Calculated properties

Crystal & Space group & System & Functional & Remark & Surface energy [J/m²] \\
\hline
hexagonal LiHg3 (0001) surface & P63/mmc, #194 & 7.2 Å slab & r²SCAN & doubtful: it includes the strain energy of another functional's geometry & 0.50 \\